Simulation summary

formula	space group	case	functional	remark	result
(101)-oriented alpha-cristobalite SiO2 with 4.9 Q3 Si-OH surface sites per nm²	-	band of the Si-O stretch of OH bonded to Si (mixed with the bend of OH bonded to Si; motion of the slab's own bonds; the lower in wavenumber of 2 such; one mode per cell) at the reacting site after the step O-H* + Hf(MeCp)2Me(OMe) → O-Hf(MeCp)Me(OMe)* + MeCpH, A_cell = 1.6 nm²	DFT (PBEsol)	such values missed their lab check in r2SCAN+rVV10; the product may have lower forms	harmonic normal-mode frequency 890 cm-1
β-Si3N4(10-10) with 4.5 NH2 and 4.5 NH per nm²	-	band of the symmetric N-H stretch of weakly hydrogen-bonded NH2 bonded to Si (one mode per cell) at the reacting site after the step N-H* + Hf(NMe2)4 → N-Hf(NMe2)3* + HNMe2, 1.3 nm² cell	rev-vdW-DF2	such values missed their lab check in r2SCAN+rVV10; the product may have lower forms	harmonic normal-mode frequency 3332 cm-1
(110)-oriented silicon with hydrogen surface termination outside the reaction site	-	band of the bend of SiH bonded to three Si (mixed with the bend of SiH bonded to Ge and two Si; 4 modes per cell) beside the reacting site before the step SiH2Cl2(g) → SiH2Cl* + Cl* (at two bonded surface atoms (bare Si and bare Ge)), A_cell = 1.3 nm²	DFT (PBEsol)	-	harmonic freq. (intensity-weighted avg.) 588 cm-1
bare ruthenium (0001) substrate	-	band of the skeletal bend at CH bonded to two C and Ru (mixed with the bend of CH bonded to two C and Ru; the highest in wavenumber of 4 such; 2 modes per cell) at the reacting site after the step RuCp2 → C10H9Ru* + H* (RuCp2 dissociates at a C-H bond of a ring), A_cell = 1.0 nm²	r²SCAN+rVV10	such values missed their lab check in r2SCAN+rVV10; the product may have lower forms	harmonic freq. (intensity-weighted avg.) 841 cm-1
amorphous InGaZnO4 surface with 6.9 OH groups per nm²	-	loss peak (mostly the O-H stretch of OH bonded to Ga) in the infrared difference spectrum (after less before, reacting groups only, field normal to the surface, 20 cm-1 line width) of the step O-H* + SiMe3(NMe2) → O-SiMe3* + HNMe2, A_cell = 1.2 nm²	r²SCAN+rVV10	such values missed their lab check in r2SCAN+rVV10; one small patch, and a learned potential made the glass; the product may have lower forms	harmonic normal-mode frequency 3814 cm-1
amorphous HfO2 with 6.7 OH per nm²	-	band of the rock of CH3 bonded to Si (the highest in wavenumber of 3 such; 3 modes per cell) at the reacting site after the step O-H* + SiMe3(NMe2) → O-SiMe3* + HNMe2, 1.2 nm² cell	r²SCAN+rVV10	such values missed their lab check in r2SCAN+rVV10; one small patch, and a learned potential made the glass; the product may have lower forms	harmonic freq. (intensity-weighted avg.) 844 cm-1; vibrational wavenumber in the harmonic approximation with hydrogen exchanged for deuterium 724 cm-1
bare α-Al2O3(0001)	-	band of the Hf-O stretch of O bonded to Al and Hf (mixed with the antisymmetric Al-O stretch of O bonded to three Al and Hf; Al-O stretch of O bonded to three Al and Hf; one mode per cell) at the reacting site after the step HfCl3* → HfCl2* + Cl* (earlier: HfCl4 dissociates at its bond to Cl), 1.4 nm² cell	DFT (PBEsol)	such values missed their lab check in r2SCAN+rVV10; other bonds also changed, which the equation doesn't show; the product may have lower forms; less sure, as it couples to atoms that were held	harmonic normal-mode frequency 661 cm-1
wurtzite GaN	P63mc	As on N's site next to P on N's site, charge +1, C1 symmetry, local vibrational mode: the 3rd highest of 3, mainly a stretch of Ga-P, in a phonon gap	r2SCAN meta-GGA	its lab check passed, but had no case like this	mode frequency (harmonic) 401 cm-1